Computed values

Mn4Co8ZnIn3 (Pm-3m), ε_biax = +1% in the (110) plane
functional: hybrid DFT (HSE06)
net moment: 1.78 μB per atom

VNi (I4_1/amd)
functional: DFT-PBEsol
energy relative to the CsCl type structure: -99.73 meV/atom
Poisson's ratio (Hill average): 0.348
longitudinal speed of sound in a polycrystal: 6.290 km/s
transverse speed of sound in a polycrystal: 3.035 km/s
elastic Debye temperature: 447.9 K

Cs3RbPd2H4 (Amm2)
functional: PET-MAD-S 1.6+D3(BJ) (machine-learned potential)
volume: 24.9 Å³ per atom

Mg4CdSe2Te3 (R3m)
functional: DFT (r2SCAN)
hole mass (harmonic mean over directions): 0.516 m_e

C3H3BrO2 (Cmc21), at 2 GPa
functional: rVV10
hole mass (harmonic mean over directions): 3.509 m_e
median energy of the optical transitions: 7.597 eV

ZrAl6 (Fm-3m)
functional: DFT (r2SCAN)
volume: 18.6 Å³ per atom

La4Y3AlO12 (P-1), ε_biax = +1.2% in the (100) plane
functional: DFT (r2SCAN)
lattice constant a: 5.671 Å
lattice constant b: 5.998 Å
lattice constant c: 8.487 Å
density: 5.991 g/cm³
mean distance to the nearest neighbour: 2.166 Å
shortest distance from Al to its first shell of neighbours: 1.949 Å

C2H2N4O12 (P2_1/c), ε_biax = -2.4% in the (010) plane
functional: DFT (r2SCAN)
mean electron mass: 7.01 electron masses

ScTi2As (Cmcm), lattice fixed to that of ScZr2As
functional: r2SCAN+SOC
density of states within about 0.2 eV of the Fermi level: 1.230 states/eV per atom

Pb2SnNb3O9 (Cmmm), [100]–[001] shear strain: +2.25%
functional: DFT-PBEsol
density of states within about 0.4 eV of the Fermi level: 0.358 states/eV per atom
energy relative to the unstrained cell: 0.344 meV/atom
shear stress: 0.422 GPa

Rh2NiAl4 (R-3m)
functional: DFT (r2SCAN)
volume: 14.1 Å³ per atom

Al5P2As2Sb (C2)
functional: DFT-PBEsol
remark: without LO-TO splitting
top optical phonon: 413 cm⁻¹